DFT results

- Ti5Se4 (space group I4/m), Y substituting for Ti (12-fold site), 1 in 15: DFT (PBEsol) density of states within about 0.4 eV of the Fermi level 0.797 states/eV per atom
- Zr3AlN2 (space group P6_3/mmc): DFT-LDA density of states within about 0.4 eV of the Fermi level 0.462 states/eV per atom
- Zr3Ta4C7 (space group C2/m), hafnium incorporated on the zirconium sublattice (site 1 of 2), substituted fraction x = 1/9: r2SCAN+SOC density of states within about 0.4 eV of the Fermi level 0.252 states/eV per atom
- Ba2Pd6CuP (space group R-3m): r2SCAN meta-GGA density of states within about 0.4 eV of the Fermi level 0.375 states/eV per atom